r2SCAN meta-GGA predicts that Ni6BiSb5 in P-62m, hexagonal has a mass density of 9.26 g/cc, a formation energy with respect to competing phases of 9 meV per atom, a cohesion energy of 3.78 eV/atom and a total DOS at the Fermi energy of 0.48 per eV per atom.

DFT (PBEsol) predicts that Ta4W4InSe in I4mm, tetragonal has a mass density of 15.36 g/cc, a formation energy with respect to competing phases of 103 meV per atom and a total DOS at the Fermi energy of 0.54 per eV per atom.

r2SCAN meta-GGA gives Fe3(BO3)2 in Pnnm, orthorhombic a mass density of 4.41 g/cc, a formation energy with respect to competing phases of 93 meV per atom and a cohesion energy of 5.80 eV/atom.

r2SCAN+rVV10 predicts that AsSeCl in P21/c, monoclinic has a mass density of 3.82 g/cc, a formation energy with respect to competing phases of 32 meV per atom and a cohesion energy of 2.80 eV/atom.

r2SCAN meta-GGA predicts that Y10Pt5Bi in I422, tetragonal has a mass density of 8.49 g/cc, a formation energy with respect to competing phases of 12 meV per atom, a cohesion energy of 5.54 eV/atom and a total DOS at the Fermi energy of 0.76 per eV per atom.

r2SCAN0 gives Mg16HfSi7O32 in P-43m a mass density of 4.01 g/cc and a formation energy with respect to competing phases of 58 meV per atom.

r2SCAN meta-GGA predicts that Ru3Pt2 in R-3m has a mass density of 16.18 g/cc, a formation energy with respect to competing phases of 25 meV per atom, a cohesion energy of 6.05 eV/atom and a total DOS at the Fermi energy of 0.86 per eV per atom.

DFT (PBEsol) predicts that Na2PdPtCuAg in P-1 has a mass density of 8.28 g/cc, a formation energy with respect to competing phases of 31 meV per atom and a total DOS at the Fermi energy of 0.37 per eV per atom.

r2SCAN meta-GGA gives B2AsP in Pna21, orthorhombic a mass density of 4.19 g/cc and a cohesion energy of 4.92 eV/atom.

r2SCAN meta-GGA gives CsZr22Si16Te4 in Cmmm, orthorhombic a mass density of 5.67 g/cc, a formation energy with respect to competing phases of 67 meV per atom, a cohesion energy of 5.80 eV/atom and a total DOS at the Fermi energy of 0.39 per eV per atom.

r2SCAN+rVV10 gives CoSbAs in P21/c, monoclinic a mass density of 8.14 g/cc, a formation energy with respect to competing phases of -19 meV per atom and a cohesion energy of 3.86 eV/atom.

r2SCAN meta-GGA gives Ni4Zn5As4 in P-43m a mass density of 7.60 g/cc, a formation energy with respect to competing phases of 117 meV per atom, a cohesion energy of 3.02 eV/atom and a total DOS at the Fermi energy of 0.23 per eV per atom.

DFT (PBEsol) predicts that Cr4C3 in C2/m, monoclinic has a mass density of 6.33 g/cc, a formation energy with respect to competing phases of 126 meV per atom and a total DOS at the Fermi energy of 0.83 per eV per atom.

r2SCAN meta-GGA predicts that Ni2PtCu2Al5 in R-3m, rhombohedral has a mass density of 7.49 g/cc, a formation energy with respect to competing phases of 45 meV per atom, a cohesion energy of 4.67 eV/atom and a total DOS at the Fermi energy of 0.25 per eV per atom.

r2SCAN meta-GGA predicts that Ta6PdSn in Pmma, orthorhombic has a mass density of 15.03 g/cc, a formation energy with respect to competing phases of 136 meV per atom, a cohesion energy of 6.91 eV/atom and a total DOS at the Fermi energy of 0.81 per eV per atom.

r2SCAN meta-GGA gives VFeB6 in Pmn21 a mass density of 4.81 g/cc, a formation energy with respect to competing phases of 38 meV per atom, a cohesion energy of 6.13 eV/atom and a total DOS at the Fermi energy of 0.17 per eV per atom.